Calculated properties

According to ωB97X-D3(BJ), gaseous P(SiMe3)Cl2⁺ (doublet, cation of: dichloro(trimethylsilyl)phosphine) has a P-Si distance of 2.388 Å, a P-Cl distance (center to ligand) of 1.971 Å, a Cl-P-Cl angle of 107 degrees and a Cl-P-Si angle of 110 degrees.